We ran r²SCAN with semicore states on an O atom (bonded to 2 In and 1 Ga at 1.86 to 2.18 Å) in a-In-Ga-O (cation ratio In:Ga = 1:5) (defect-free, quenched sample 5) (remark: such values missed their lab check; a learned potential made the glass) and found that its ¹⁷O QCC (C_Q) is 3.73 MHz.
We ran HSE06 on r²SCAN geometries on an O atom (bonded to 1 In and 2 Ga; to 2 In and 1 Ga without the defect; 2.67 Å from the defect) at interstitial H (charge -1; as H on metal; nearest metals Ga at 1.8 Å, In at 2.1 Å, In at 2.4 Å, In at 3.3 Å and Ga at 3.5 Å) in a-In-Ga-O (cation ratio In:Ga = 1:2) (remark: such values missed their lab check; a learned potential made the glass; usually not the lowest form at this charge; includes a lasting rearrangement of the glass) and found that its ¹⁷O QCC (C_Q) is 5.94 MHz.
When an O atom (bonded to 2 Ga and 1 Zn; 3.41 Å from the defect) at an O vacancy with one H 3.5 Å away (charge -1; as H on metal; the missing O was bonded to 3 In and 1 Zn; the metals nearest to the vacant site are Zn at 1.5 Å, Zn at 1.7 Å, Zn at 1.8 Å, Zn at 2.4 Å and Zn at 3.2 Å) in amorphous form of InGaZnO₄ is calculated with r2SCAN meta-GGA (remark: such values missed their lab check; a learned potential made the glass; metals trap two of the electrons, and in HSE06 such forms are almost never as stable as charge +1; includes a lasting rearrangement of the glass), the ¹⁷O QCC (C_Q) is 3.61 MHz and the electric field gradient asymmetry parameter is 0.84.
We ran LAK on r²SCAN geometries on an O atom (bonded to 3 Ga; 3.88 Å from the defect) at an O vacancy (charge 0; the missing O was bonded to 4 Ga; nearest metals Ga at 1.2 Å, Ga at 1.7 Å, Ga at 2.2 Å, Ga at 2.5 Å and Ga at 3.5 Å) in amorphous form of Ga₂O₃ (remark: such values missed their lab check; a learned potential made the glass) and found that its ¹⁷O QCC (C_Q) is 3.96 MHz.